| compound | symmetry | case | theory | remark | work function [eV] |
|---|---|---|---|---|---|
| Rh2FeTi3 | P4/mmm | (110) surface, 6.2 Å thick | rMS-RPBEl | - | 4.26 |
| Sc2Fe2CSn2 | C2/m | (010) surface, 6.7 Å film | vdW-DF | - | 3.56 |
| NiAs-type ScTe | - | (11-20) surface, 18.2 Å thick | WC | - | 3.45 |
| InRh2Nb2Sb | I-42d | (110) surface, 4.3 Å thick | WC | - | 4.19 |
| Al2Zn2Au5 | C2/m | (001) surface, 10.4 Å thick | TM | - | 4.50 |
| Sc2O | P-3m1 | (11-20) surface, 6.4 Å thick | vdW-DF3-opt1 | - | 3.31 |
| PdLa3 | - | (100) thin film, t ≈ 7 Å, outermost La atoms replaced with Y | hybrid DFT (HSE06) | - | 2.96 |
| In5N2P2Sb | I-4m2 | (100) surface, 5.9 Å thick | vdW-DF3-opt2 | - | 4.60 |
| Rh2NdGe2 | I4/mmm | (100) surface, 8.2 Å thick | DFT (PBEsol) | - | 4.05 |
| HfRhCuZn | F-43m | (110) surface, 6.6 Å film | SOGGA | - | 4.24 |
| GaZn2Ag8 | - | (001) thin film, slab thickness of about 12 Å, indexed in the ordered cell, Ag atoms nearest the surface replaced with Au | DFT-LDA | - | 4.85 |
| Ni5Si | Pmmn | (001) surface, 9.8 Å thick | MS-PBEl | - | 4.26 |
| Mo7W5 | C2/m | (100) surface, 13.3 Å thick | DFT (PBEsol) | - | 4.75 |
| Hf2N | Pnnm | (001) surface, 9.6 Å thick | DFT (r2SCAN) | - | 3.27 |
| Sb5Se8 | F-43m | (001) surface, 5.8 Å thick | hybrid DFT (HSE06) | - | 4.78 |
| Sn4Ir3 | R-3m | (10-11) surface, 7.1 Å thick | HISS | - | 4.47 |
| Pd2Ca2Sr | P4/mbm | (100) surface, 3.9 Å thick | r2SCAN+SOC | - | 2.45 |
| VNiO4 | C2/m | (001) surface, 18.0 Å thick | DFT (r2SCAN) | - | 6.75 |
| Sc2Pt4AlSi | Amm2 | (010) surface, 7.1 Å film | DFT (PBEsol) | - | 4.05 |
| Bi2SnZr6 | P-62m | (10-10) surface, 6.7 Å thick | SOGGA | - | 3.69 |
| In4Rh2IrBa | R-3m | (10-10) surface, 6.5 Å thick | TM | - | 3.68 |
| Ir3Cu4Al3 | P2/m | (100) surface, 5.6 Å film | hybrid DFT (HSE06) | - | 4.56 |
| AlRhHf | Pnma | (100) surface, 12.6 Å thick | vdW-DF3-opt1 | - | 3.51 |
| ThRuSi3 | I4mm | (100) surface, 8.4 Å film | r2SCAN+SOC | - | 4.02 |
| Ga3Rh2Ru | P4/mmm | (110) surface, 8.5 Å thick | DFT (r2SCAN) | - | 4.78 |
| Rh2Sb | Pnma | (100) surface, 5.7 Å film | hybrid DFT (HSE06) | - | 4.72 |
| MnCaSb2 | P4/nmm | (100) surface, 4.3 Å thick | HISS | not the ground state; doubtful | 3.92 |
| Fe2Pt3Ni | P4/mmm | (110) surface, 5.7 Å film | HSEsol | doubtful: the run may have ended in a false, metastable or unconverged electronic or spin state | 4.84 |
| PtIr3 | P4/mmm | (110) surface, 5.8 Å thick | SG4 | - | 5.40 |
| NiIrScMg | F-43m | (110) surface, 6.6 Å thick | hybrid DFT (HSE06) | - | 4.04 |
| Al3NiCa3Si2 | P-62m | (10-10) surface, 5.9 Å thick | DFT (r2SCAN) | - | 3.36 |
| NiPd2Sc3 | P-3m1 | (10-10) surface, 7.9 Å thick | r2SCAN+rVV10 | - | 3.40 |